Compound  Case  Theory  Remark  Result
amorphous AlOF  ligand transfer F* + SiBr4 → Br* + SiFBr3, which hands Br to a top Al atom (originally bonded to 4 F and 2 O), periodic surface cell, 1.39 nm² in area  r2SCAN+rVV10  one site of one small amorphous model; the starting site has a lower form  Bader atomic charge of the reacting aluminum atom in the transition-state structure 2.62 e; Bader atomic charge of the reacting fluorine atom in the transition-state structure -0.92 e; Bader atomic charge of the reacting silicon atom in the transition-state structure 2.71 e; Bader atomic charge of the reacting bromine atom in the transition-state structure -0.63 e
bare amorphous Al2O3  etch step *AlBr + HBr(g) → *AlBr-Br + H (on 1 Br) (HBr splitting its H-Br bond; once the site has reacted with 1 HBr), at a site with one Al that starts bonded to O at 1.71, O at 1.79, O at 1.82 and Br at 2.27 Å, 1.11 nm² cell  r2SCAN+rVV10  one patch of a glass that a learned potential made; charges from the smooth valence density  AIM atomic charge of the reacting Al at the TS geometry 2.46 e; AIM atomic charge of the reacting O at the TS geometry -1.64 e; AIM atomic charge of the reacting Br at the TS geometry -0.38 e; AIM atomic charge of the reacting H at the TS geometry 0.26 e